[r2SCAN+SOC] SrPd4Si2 (P42/mnm), neutral Pd vacancy, 28-atom cell: near-Fermi-level density of states (DOS, window half-width ≈ 0.4 eV) = 0.437 states/eV per atom
[DFT (PBEsol)] tetragonal intermetallic NiCu6Al (P4/mmm), Ag_Cu center (next to 2 Al, 8 Cu and 2 Ni), 1/24 substitution: near-Fermi-level density of states (DOS, window half-width ≈ 0.4 eV) = 0.381 states/eV per atom
[DFT (PBEsol)] Ca5Al4 (C2/m), Si substituting for Al (next to 1 Al), 1 in 16: near-Fermi-level density of states (DOS, window half-width ≈ 0.4 eV) = 0.734 states/eV per atom
[HSE06 hybrid DFT] GeSi6C (Amm2): near-Fermi-level density of states (DOS, window half-width ≈ 0.4 eV) = 0.051 states/eV per atom
[HSE06 hybrid DFT] A15 trichromium silicide, Hf_Cr center, 1/24 substitution: near-Fermi-level density of states (DOS, window half-width ≈ 0.4 eV) = 0.470 states/eV per atom
[r2SCAN meta-GGA] hexagonal intermetallic BaAg4Zn (P-6m2): near-Fermi-level density of states (DOS, window half-width ≈ 0.4 eV) = 0.382 states/eV per atom, G_VRH = 21.96 GPa, VRH-averaged elastic modulus E = 58.99 GPa, elastic stiffness constant C11 = 89.46 GPa, elastic stiffness constant C12 = 43.85 GPa, elastic stiffness constant C13 = 49.35 GPa
[r2SCAN meta-GGA] monoclinic intermetallic Nb5Mo7Pt2Al2 (Pm), Mo_Al^{×} center (next to 7 Mo and 5 Nb), supercell size: 32 atoms: near-Fermi-level density of states (DOS, window half-width ≈ 0.4 eV) = 0.834 states/eV per atom
[HSE06 hybrid DFT] tetragonal intermetallic Ti2Pt9In (P4/mmm), V_Pt^{×} center (site 4 of 4), supercell size: 24 atoms: near-Fermi-level density of states (DOS, window half-width ≈ 0.4 eV) = 0.333 states/eV per atom
[HSE06 hybrid DFT] trigonal Nb4MoCN4 (P3m1), vanadium incorporated on the Nb sublattice (site 2 of 4), 1/16 substitution: near-Fermi-level density of states (DOS, window half-width ≈ 0.4 eV) = 0.109 states/eV per atom
[DFT (PBEsol)] tetragonal intermetallic Ti9NbZn2 (P4/mmm), Mg_Ti center (site 2 of 4), 1/18 substitution: near-Fermi-level density of states (DOS, window half-width ≈ 0.4 eV) = 1.273 states/eV per atom
[HSE06 hybrid DFT] monoclinic intermetallic Ta3WCu4Al4 (Cm), Hf_Ta center (next to 7 Al, 5 Cu, 1 Ta and 3 W), 1/9 substitution: near-Fermi-level density of states (DOS, window half-width ≈ 0.4 eV) = 0.297 states/eV per atom
[r2SCAN meta-GGA] tetragonal intermetallic V3Cr2 (I4/mmm), Cu_Cr center, 1/10 substitution: near-Fermi-level density of states (DOS, window half-width ≈ 0.4 eV) = 0.938 states/eV per atom
[WC] tetragonal intermetallic Mg4Zr5 (I4/mmm): near-Fermi-level density of states (DOS, window half-width ≈ 0.4 eV) = 1.047 states/eV per atom
[HSE06 hybrid DFT] PdNi2B (Cmcm) (remark: doubtful: it relaxed to a cell whose proportions differ from the given one's by over 8%): near-Fermi-level density of states (DOS, window half-width ≈ 0.4 eV) = 0.366 states/eV per atom
[r2SCAN meta-GGA] orthorhombic niobium cobalt silicide Nb2CoSi2 (Immm): near-Fermi-level density of states (DOS, window half-width ≈ 0.4 eV) = 0.589 states/eV per atom, G_VRH = 139.2 GPa, VRH-averaged elastic modulus E = 345.3 GPa, Voigt-Reuss-Hill Poisson ratio ν_VRH = 0.240, polycrystalline longitudinal sound velocity = 7.561 km/s, S-wave velocity of the polycrystalline material = 4.420 km/s
[mBEEF] trigonal molybdenum ruthenium cobalt silicide Mo3RuCo2Si3 (P3m1), Ga_Si center (next to 3 Co, 3 Mo, 1 Ru and 3 Si), 1/12 substitution: near-Fermi-level density of states (DOS, window half-width ≈ 0.4 eV) = 0.545 states/eV per atom
[DFT (PBEsol)] fluorite-type neptunium dihydride (remark: not the ground state): near-Fermi-level density of states (DOS, window half-width ≈ 0.4 eV) = 1.496 states/eV per atom, spin polarization near the Fermi level = 76.45 %, largest single-site spin moment (m_max) = 2.901 μB
[AM05] cubic intermetallic NbIrNi4 (F-43m), V_Nb^{×} center, supercell size: 24 atoms: near-Fermi-level density of states (DOS, window half-width ≈ 0.4 eV) = 1.459 states/eV per atom, spin polarization near the Fermi level = -17.38 %, total magnetic moment per cell = 5.035 μB, largest single-site spin moment (m_max) = 0.276 μB
[rev-vdW-DF2] monoclinic intermetallic Mg3RhAg (C2/c): near-Fermi-level density of states (DOS, window half-width ≈ 0.4 eV) = 0.405 states/eV per atom
[BEEF-vdW] Au4SiSb11Se12 (Cm): near-Fermi-level density of states (DOS, window half-width ≈ 0.4 eV) = 0.338 states/eV per atom
[optPBE-vdW] Zr2IrP (P-1), Nb substituting for Zr (next to 3 Ir and 4 P), 1 in 16: near-Fermi-level density of states (DOS, window half-width ≈ 0.4 eV) = 0.679 states/eV per atom
[HSEsol] rhombohedral intermetallic SrRu2IrGa4 (R-3m), Ru_Sr^{×} center, supercell size: 32 atoms: near-Fermi-level density of states (DOS, window half-width ≈ 0.4 eV) = 0.429 states/eV per atom
[HSE06 hybrid DFT] Ca5Ge3H (Fmmm), Si substituting for Ge (9-fold site), 1 in 12: near-Fermi-level density of states (DOS, window half-width ≈ 0.4 eV) = 0.414 states/eV per atom
[DFT (PBEsol)] hexagonal pentavanadium trisilicide, Nb_V center (15-fold site), 1/20 substitution: near-Fermi-level density of states (DOS, window half-width ≈ 0.4 eV) = 0.818 states/eV per atom, largest single-site spin moment (m_max) = 0.000 μB
[HSE06 hybrid DFT] PdNi5Se8 (I-4m2), neutral Ni vacancy (6-fold site), 28-atom cell: near-Fermi-level density of states (DOS, window half-width ≈ 0.4 eV) = 0.411 states/eV per atom
[DFT (PBEsol)] Nb6WAl (Pm-3), neutral W vacancy, 32-atom cell: near-Fermi-level density of states (DOS, window half-width ≈ 0.4 eV) = 0.962 states/eV per atom
[HSE06 hybrid DFT] V5B2C (I4/mcm), neutral B interstitial, 32-atom cell: near-Fermi-level density of states (DOS, window half-width ≈ 0.4 eV) = 0.242 states/eV per atom
[BEEF-vdW] orthorhombic europium magnesium germanide EuMg2Ge2 (Fmmm): near-Fermi-level density of states (DOS, window half-width ≈ 0.4 eV) = 0.989 states/eV per atom, spin polarization near the Fermi level = 66.88 %, largest single-site spin moment (m_max) = 6.618 μB
[DFT (PBEsol)] tetragonal SrNi4SbAs2 (P4/mmm), As_Ni^{×} center, supercell size: 32 atoms: near-Fermi-level density of states (DOS, window half-width ≈ 0.4 eV) = 0.599 states/eV per atom
[r2SCAN meta-GGA] orthorhombic intermetallic SrCa2Ir (Cmcm), V_Ir^{×} center, supercell size: 24 atoms: near-Fermi-level density of states (DOS, window half-width ≈ 0.4 eV) = 0.568 states/eV per atom
[r2SCAN meta-GGA] A15 triniobium aluminide (Pm-3n), Ta_Nb center, 1/24 substitution: near-Fermi-level density of states (DOS, window half-width ≈ 0.4 eV) = 1.174 states/eV per atom
[DFT-LDA] HfCoGe (P-62c), Ir substituting for Co (next to 6 Ge and 3 Hf), 1 in 12: near-Fermi-level density of states (DOS, window half-width ≈ 0.4 eV) = 0.449 states/eV per atom